Computed values

chalcopyrite ZnSnAs₂; PBEsol; formation energy -0.15 eV per atom [expt.: formation enthalpy -58.6 kJ/mol]
Bi2 Sr3 [R-3c, no. 167]; r2SCAN; formation energy -1.04 eV per atom
Mg2Al3GaTe8 [C2]; MACE-MPA-0+D3(BJ) (machine-learned potential); formation energy -0.49 eV per atom
Al2 Co3 Mo1 [P4/mmm, no. 123]; BLYP (remark: doubtful: it includes the strain energy of another functional's geometry); formation energy -0.33 eV per atom